Computed values

MnP-type PtGe (001) (Pnma, orthorhombic), d_slab = 9.3 Å by PBE → density of states within about 0.2 eV of the Fermi level 0.462 states/eV per atom
gallium aluminum antimonide GaAl5Sb6 (Pm, monoclinic) by PBEsol → formation energy -0.11 eV per atom
Pd3Pt3Ga2 (Fmmm) by MACE-MPA-0 (machine-learned potential) → formation energy -0.46 eV per atom
GdYN2 (P4/mmm), (110) surface, 9.8 Å film by LDA → net magnetic moment 1.75 μB per atom
WGeSi (I4mm, tetragonal) by PET-OMat-S (machine-learned potential) → bulk modulus 189 GPa
palladium platinum sulfide PdPtS2 (Pmm2, orthorhombic) by PET-OMAD-S (machine-learned potential) → shear modulus (Hill average) 21.61 GPa, Young's modulus (Hill average) 61.03 GPa, Poisson's ratio (Hill average) 0.412, longitudinal speed of sound in a polycrystal 4.180 km/s, transverse speed of sound in a polycrystal 1.616 km/s, elastic Debye temperature 206.8 K
Au-Ag-In-Sn compound AuAg9InSn (P4mm, tetragonal) by rSCAN → density of states within about 0.4 eV of the Fermi level 0.279 states/eV per atom
Bi2Sb2S3Te3 (Cm, monoclinic), sheet, 2 monolayers by PBE+D3(BJ) → cleavage energy 0.39 J/m²
Co, (0001) film, about 14 Å thick, with Ag for the outermost Co by PBEsol → work function 4.90 eV
W-Pb compound WPb2 (P6_222, hexagonal) by PBE → volume 22.8 Å³ per atom
cadmium zinc selenide CdZn4Se5 (Cm, monoclinic), P replacing Se (site 5 of 5), substitution level 1/15 by PBEsol (remark: doubtful: the moment doesn't fit the electron count, so bands are partly filled on this k-mesh) → net spin moment of the cell 0.556 μB, largest spin moment on one atom 0.100 μB
BaAu2 (P6/mmm), neutral Ba vacancy, 36-atom cell, Ba-rich by PBEsol → formation energy 3.50 eV
InAl2P2As (P3m1, trigonal) by r2SCAN (remark: doubtful: it includes the strain energy of another functional's geometry) → formation energy -0.58 eV per atom
gallium indium nitride Ga5InN6 (P3m1, trigonal) by PBE0 → calculated widest gap near the Fermi level 2.740 eV, calculated gap between filled and empty levels 2.740 eV
zirconium tantalum carbide ZrTaC2 (P4/mmm, tetragonal) by LAK (remark: doubtful: it includes the strain energy of another functional's geometry) → energy of mixing from TaC and ZrC in the Fm-3m structure -1.830 meV/atom
hafnium zirconium nickel phosphide HfZrNiP (P2_1/m, monoclinic) by PET-OMat-S (machine-learned potential) → formation energy -0.99 eV per atom